Calculated properties

Task: estimate the AM05 result for Va$_{\mathrm{P}}$ (q = 0) in BaPdP [P2$_{1}$3] (24-atom supercell).
Answer: density of states within about 0.4 eV of the Fermi energy 0.456 states/eV per atom

Task: estimate the HSE06 result for VAl$_{5}$(10$\bar{1}$0) surface [P6$_{3}$22] (d$_{slab}$ = 4.2 Å).
Answer: total magnetic moment per atom 0.43 μ_B/atom

Task: estimate the HSE06 result for Va$_{\mathrm{At}}$ (q = 0) in a sheet of CdAt$_{2}$ (36-atom supercell).
Answer: vacuum work function 3.81 eV

Task: estimate the TM result for beta-UNiO$_{4}$.
Answer: largest local magnetic moment (spin contribution) 1.559 μB

Q: What does PBEsol give for ordered Cd$_{0.8}$Zn$_{0.2}$S [Imm2]?
A: The m$_{e}$* is 0.12 mₑ.

Task: estimate the TM result for Zn$_{3}$Al$_{2}$Te$_{6}$ [R3].
Answer: theoretical maximum gap around the Fermi energy 1.819 eV and theoretical energy of the lowest unoccupied state relative to the highest occupied state 1.819 eV

Q: What does HSE06 give for a 2D slab of TiMn$_{2}$S$_{6}$ [C2/m] (2-layer) (remark: doubtful: the k-points may have missed a band edge, or a crossing of bands)?
A: The theoretical band gap is 0.66 eV.

Task: estimate the r2SCAN+rVV10 result for Ru substituting for Co (site 2 of 2) in CaCo2P2 [P3221] (1 in 12).
Answer: energy of substitution 0.11 eV

Q: What does HSE06+D3 give for a 2D slab of CoAsO$_{4}$ [C2/m] (1-layer slab)?
A: The theoretical band gap is 4.39 eV.

Q: What does r2SCAN give for the (101) surface of Li6S2Se [I4/mmm] (15.8 Å film)?
A: The theoretical E$_{g}$^dir is 3.994 eV.

Task: estimate the HSE06 result for Ta3VPt8Ni4 [I222] (remark: doubtful: it includes the strain energy of another functional's geometry).
Answer: mixing energy relative to TaPt$_{2}$Ni and VPt$_{2}$Ni in the I$\bar{4}$m2 structure -45.75 meV atom⁻¹

Q: What does HSE06 give for the (110) surface of CdPo [F-43m] (14.2 Å film)?
A: The theoretical E$_{g}$^dir is 1.028 eV.

Q: What does SevenNet-0 (machine-learned potential) give for the (001) surface of Mg4Sn3 [Immm] (11.3 Å film)?
A: The surface formation energy is 0.49 J m-2.

Q: What does r2SCAN give for Nb substituting for Ta in Ta2V2C3 [P-1] (1 in 10)?
A: The density of states within about 0.4 eV of the Fermi energy is 0.475 states/eV per atom.

Task: estimate the r2SCAN result for Cu3Au-type PtNi$_{3}$.
Answer: density of states within about 0.4 eV of the Fermi energy 1.139 states/eV per atom and largest local magnetic moment (spin contribution) 0.879 μB

Task: estimate the r2SCAN+SOC result for Va$_{\mathrm{Sc}}$ (q = 0) (3-fold site) in Sc$_{3}$P$_{2}$Bi [P6$_{3}$/mmc] (36-atom supercell).
Answer: density of states within about 0.4 eV of the Fermi energy 0.331 states/eV per atom

Q: What does PBEsol give for the (001) surface of NaBH4 [P42/nmc] (11.6 Å film)?
A: The valence band maximum below the vacuum level is 6.75 eV.

Task: estimate the HSE03 result for Ca$_{6}$RhPt [P$\bar{3}$1c].
Answer: density of states within about 0.4 eV of the Fermi energy 0.490 states/eV per atom

Task: estimate the MS0 result for Sc$_{\mathrm{Hf}}$ in CsRbAg$_{2}$HfSe$_{4}$ [P2] (sublattice concentration 1/4) (remark: doubtful: it includes the strain energy of another functional's geometry).
Answer: energy of substitution 0.59 eV

Task: estimate the PBEsol result for CuAs$_{3}$O$_{8}$ [C2/m].
Answer: unit-cell parameter a 8.107 angstrom

Q: What does v2-sregTM give for Pt$_{2}$CuAl$_{3}$ [P$\bar{4}$m2]?
A: The density of states within about 0.4 eV of the Fermi energy is 0.390 states/eV per atom.

Q: What does r2SCAN+D3(BJ) give for La$_{2}$YLu$_{3}$O$_{9}$ [P3m1]?
A: The formation energy per atom is -3.76 eV atom⁻¹.

Task: estimate the r2SCAN+SOC result for Li substituting for Pt in Pt2Si [I4/mmm] (1 in 32).
Answer: energy of substitution 0.59 eV

Task: estimate the r2SCAN result for the (100) surface of Au2Cu2SnSb [I4mm] (6.2 Å film).
Answer: vacuum work function 4.57 eV